When the Al-Sc compound Al2Sc in Fd-3m (stoichiometric composition) is calculated with RPBE + transition-state theory with r2SCAN vibrations (remark: the same calculation in r2SCAN missed its lab check on diffusion in compounds; a lower path may exist), the activation energy for net-transport (not tracer) diffusion of Sc at 300 °C is 2.66 eV, the log10 of the mass-transport (non-tracer) diffusion coefficient of Sc in cm²/s at 100 °C is -37.2, the log10 of the mass-transport (non-tracer) diffusion coefficient of Sc in cm²/s at 300 °C is -24.6 and the log10 of the mass-transport (non-tracer) diffusion coefficient of Sc in cm²/s at 400 °C is -21.2.

We ran PBEsol on the band of the Ge-Cl stretch of Cl bonded to Ge (one mode per cell) at the reacting site after the step SiH3Cl(g) → SiH3* + Cl* (at neighbouring atoms of two dimers in one row (bare Ge and bare Ge)) on otherwise hydrogen-saturated 2×1 silicon (001) surface (lateral cell size 2.4 nm²) (remark: the product may have lower forms) and found that its ω_harm is 366 1/cm.

We ran r2SCAN+rVV10 on single cesium atom on free-standing graphene with a V6 hexavacancy (one ring) (remark: not checked against measurements; leaving the opening costs more) and found that its through-plane migration barrier across the sheet from the landing site is 0.44 eV.

We ran rev-vdW-DF2//r2SCAN+rVV10 on the reaction [C4H9S]* + Hf(NO3)4 → NO3* + [C4H9S]Hf(NO3)3 at a full inhibitor layer of butanethiol (bound by BuSH → C4H9S* + ½ H2; 6.1 per nm²), less one molecule per cell, on bare (111) face of copper (lateral cell area: 1.48 nm²) (remark: not checked against measurements) and found that its energy of the separated products relative to the separated reactants is 1.40 eV.

When CH3NH* dissociation to CH2NH* + H* on the Al3Sc(111) surface exposing both Al and Sc is calculated with r2SCAN+rVV10//rev-vdW-DF2 (remark: the same calculation in rev-vdW-DF2 missed its lab check), the intrinsic activation energy of the surface step, from the adsorbed reactant is 1.00 eV.

We ran LAK on r2SCAN geometries on an O atom (bonded to 2 In and 2 Zn at 1.98 to 2.63 Å) in amorphous In-Ga-Zn-O (In:Ga:Zn = 2:1:2) (non-defective cell, melt-quench realization 2) (remark: such values missed their lab check; a learned potential made the glass) and found that its electric quadrupole coupling constant C_Q of the O-17 nucleus is 3.16 MHz.

When a Ga atom (bonded to 4 O; 2.53 Å from the defect) at an O vacancy holding two H (charge +2; as one H on metal and a hydroxyl; the missing O was bonded to 3 In and 1 Ga; nearest metals In at 2.2 Å, In at 2.2 Å, In at 2.3 Å, Ga at 2.4 Å and In at 3.1 Å) in amorphous In-Ga-Zn oxide (In:Ga:Zn = 4:1:1) is calculated with HSE06 on r2SCAN geometries (remark: such values missed their lab check; a learned potential made the glass), the quadrupole interaction constant C_Q of the ⁷¹Ga nucleus is 18.9 MHz.

We ran DD-PBE0 on HSE06 geometries on the complex formed by an interstitial H atom and the Si vacancy in α-quartz silicon(IV) oxide (charge -2, spin 1/2, about C1 symmetry, nucleus: Si with 5 O at 1.63 to 1.87 Å, 1.64 Å from the atom with the most spin) and found that its N↑ − N↓ in the atom's Voronoi cell is -0.013 electrons.

When the reaction CH3C(CH2)CCH* → CH2C(CH2)CCH* + H* on Ru/Si-terminated CsCl-type RuSi(110) is calculated with harmonic transition-state theory on optB88-vdW//rev-vdW-DF2 (remark: the same calculation in rev-vdW-DF2 missed its lab check on barriers), the log10 of the rate constant of the forward reaction in s⁻¹ at 200 °C is 0.8, the log10 of the rate constant of the forward reaction in s⁻¹ at 300 °C is 2.9, the log10 of the rate constant of the forward reaction in s⁻¹ at 400 °C is 4.5, the log10 of the reverse rate constant in s⁻¹ at 300 °C, per site at unit coverages is 8.0 and the log10 of the probability of reaction per surface impingement from the gas at 300 °C is 0.0.

When an O atom (neighbours Ga at 1.88 Å (which has 4 O), Ga at 1.97 Å (5 O), Zn at 2.05 Å (4 O), Zn at 2.07 Å (4 O)) in InGaZnO4 (amorphous) (quenched, defect-free, sample ID 4, 1 eV broadening applied, energy calibrant: measured ZnO peak) is calculated with r2SCAN with half a core hole (remark: such values missed their lab check; a learned potential made the glass), the oxygen K-edge XAS onset (0.25 Mb cross-section threshold) is 532.95 eV, the center of mass of the O K-edge XAS spectrum between 528 and 548 eV is 539.24 eV, the O K-edge NEXAFS peak position (1st of 3) is 535.5 eV, the absorption peak position E_peak at the O K edge (peak 2 of 3) is 541.1 eV and the O K-edge photoabsorption peak location (no. 3 of 3) is 545.7 eV.

We ran r²SCAN on Cl substituting for Ti at the coincidence interface of C54 TiSi2(001) with Si-terminated 3C-SiC(111) (substituting for Ti 3.2 Å from the interface plane, one solute atom per 0.59 nm², matched at 3:7 surface cells, rotated by 10.7°, SiC strained by 1.6% and 1%, with a the shortest axis and c the longest) (remark: not checked against measurements; an idealized interface, with no sites tried inside the SiC; the two sides sheared, so it depends on the coverage; the solute relaxes over 1 Å off that site) and found that its ΔE_seg from a substitutional site in bulk TiSi2 (negative = attractive) is -1.64 eV.

When a C atom (bonded to H and 2 C, and to Ir of the surface; one of 3 alike) of intact adsorbed pyridine on adsorbate-free Ir (111) facet (surface coverage 0.98 nm⁻²) is calculated with RPBE ΔSCF on r2SCAN+rVV10 geometries (remark: its lab check passed, but had no case like this), the binding energy E_b of the carbon 1s level with respect to the Fermi energy after calibration to one experimental line is 284.26 eV.

We ran optB88-vdW//rev-vdW-DF2 on the reaction Co(iPr-dad)2(g) + 2 SiH4(g) → CoSi2(s) + 2 CH3CN(g) + 6 C2H2(g) + 8 H2(g) + 2 NH3(g) (iPr-dad: 1,4-diisopropyl-1,4-diazabutadiene) (remark: this method missed its lab check, putting depositions too far uphill) and found that its electronic reaction energy ΔE_r is 16.08 eV, its Gibbs free energy of reaction at 200 °C and 1 bar partial pressure of each gas is 3.78 eV, its Gibbs free energy of reaction at 300 °C and 1 bar partial pressure of each gas is 1.59 eV and its Gibbs free energy of reaction at 400 °C and 1 bar partial pressure of each gas is -0.61 eV.

When MoOF4 adsorbed on a full inhibitor layer of aniline (bound by aniline → C6H6N* + ½ H2; 4.5 per nm²), less one molecule per cell, on pristine TiN(100) (lateral cell area 1.78 nm², under 10 Pa of gas) is calculated with transition-state theory on optB88-vdW//r2SCAN+rVV10 (remark: not checked against measurements; with estimated vibrations), the common logarithm of the fraction of sites occupied by the intact molecule at equilibrium at 400 °C, disregarding reactions is 0.0.

When a-InGaZnO (In:Ga:Zn = 2:1:3) with one O atom replaced by N (oxygen position formerly bound to gallium (1.87 Å) and zinc (1.97, 2.02, 2.20 Å), electron chemical potential at the CBM, atomic references ½N2 and ½O2) is calculated with r²SCAN (remark: a learned potential made the glass; not checked against measurements, and a related check on crystals missed; one site in one model), the formation energy at charge +1 is 5.40 eV and the formation energy at charge -1 is 4.27 eV.

We ran HSE06 on Zr on In's site in In3AlAs4 in P-43m (an ordered alloy, with the pure elements as reservoirs) (remark: a hybrid suits this metal reservoir poorly; not checked against measurements) and found that its E_form (E_F at midgap) is -0.36 eV, its thermodynamically stable charge state at E_F = E_VBM + E_g/2 is 1 e and its defect formation energy of the +1 charge state for E_F at the valence band edge is -0.88 eV.

We ran optB88-vdW//rev-vdW-DF2 on Mo(NH)F3* + H* → Mo(NH)F2* + HF* on the Mo/N-terminated β-Mo2N(001) surface (remark: this method puts whole depositions too far uphill) and found that its ΔE of reaction with adsorbates at infinite separation is 1.91 eV.

When a Zn atom (bonded to 4 O; 3.02 Å from the defect) at interstitial H (charge -1; as H on metal; nearest metals Ga at 1.5 Å, Ga at 2.3 Å, Zn at 2.5 Å, Zn at 3.0 Å and Ga at 3.1 Å) in amorphous In-Ga-Zn-O (In:Ga:Zn = 1:1:4) is calculated with r²SCAN (remark: such values missed their lab check; a learned potential made the glass; usually not the lowest form at this charge), the nuclear quadrupole coupling constant C_Q of ⁶⁷Zn is 23.9 MHz and the η (EFG) is 0.82.

We ran r²SCAN on wurtzite AlN with In on 25% of the cation sites, with the dopants confined to every second basal plane (stress-free, Al36In12N48 cell, lowest unconstrained path found for polarization reversal in 48 formula units) (remark: not checked against measurements) and found that its polarization switching barrier is 99.8 meV per formula unit.

We ran r2SCAN+rVV10 on an AbA CaC AbA-stacked MoSe2/WSe2/MoSe2 heterotrilayer (anion positions in capital letters, lowest plane first, strained to remove the lattice mismatch) (remark: not checked against measurements) and found that its interlayer spacing between layers 1 and 2 from the bottom (nearest atomic planes) is 3.263 Å and its interlayer spacing between layers 2 and 3 from the bottom (nearest atomic planes) is 3.263 Å.

We ran r2SCAN+rVV10 on Sr-doped polar orthorhombic HfO2 (Pca2₁) with Sr on 6.25% of cation sites, compensating vacancies on 3.12% of O sites, and the dopants filling adjacent cation planes normal to b in turn (crossing pathway (O through the cation planes, via Pbcm), uniform ferroelectric switching in a Hf30Sr2O62 supercell at zero stress) and found that its saddle-point volume per cation site is 33.10 Å³ and its computed E_gap (at the transition state) is 3.14 eV.

When r-TiO2 (rutile phase) ((001) film biaxially strained by +2%, I-4 structure, indexed on the parent rutile cell with a ≤ b, single domain, clamped at constant strain, 0 K) is calculated with r2SCAN+rVV10 with PBEsol's Born charges and ε∞ (remark: this method missed its lab check; the field probably drives it into or near another form; its symmetry isn't settled; undoped rutile TiO2 comes out much too soft), the large-signal ε_r (E ⊥ film plane, ±1 MV/cm) is 428, the out-of-plane polarization change ΔP_⊥ under an applied field of 1 MV/cm is 37.78 μC cm⁻² and the energy stored per unit volume at a through-thickness field of 1 MV/cm is 23.29 J/cm³.

When HfCp2Cl2 adsorbed on bare W(110) (molecularly adsorbed at 0.88 per nm²) is calculated with r2SCAN+rVV10 (remark: this method missed its lab check; at best metastable, as a reacted form is lower in r2SCAN+rVV10), the adsorption energy E_ads (negative = exothermic) is -2.28 eV.

When an O atom (neighbours In at 2.08 Å (which has 5 O), In at 2.20 Å (5 O), In at 2.27 Å (6 O)) in amorphous In-Ga-Zn-O (In:Ga:Zn = 10:1:1) (quenched, defect-free, sample ID 1, 1 eV broadening applied, energy calibrant: measured ZnO peak) is calculated with r2SCAN with a full core hole (remark: not checked against measurements; a learned potential made the glass), the O K-edge XANES peak height (absolute cross section, peak 1 of 4) is 1.07 Mb, the oxygen K-edge photoabsorption cross section at peak 2 of 4 is 0.66 Mb, the photoabsorption cross-section σ at the 3rd of 4 O K-edge peaks is 0.45 Mb and the cross section at the 4th of 4 maxima in the O K-edge XANES is 0.38 Mb.